Computed values

- V5Si in Cmmm, (100) surface, 8.1 Å film: DFT-r2SCAN mean NN distance 2.481 Å, vertical distance between the film's topmost and bottommost nuclei 6.207 Å, minimum nearest-neighbour distance 2.459 Å
- In4IrRh2Sr in C2/m: DFT-r2SCAN D(E) averaged from about 0.4 eV below to about 0.4 eV above E_F 0.488 states/eV per atom
- Fe2MnNi2Pd in P4mm: DFT-PBEsol bulk modulus B_0 177 GPa
- CrIr in Cmmm: BEEF-vdW D(E) averaged from about 0.2 eV below to about 0.2 eV above E_F 1.016 states/eV per atom, average band velocity magnitude at E_F 2.788 10⁵ m/s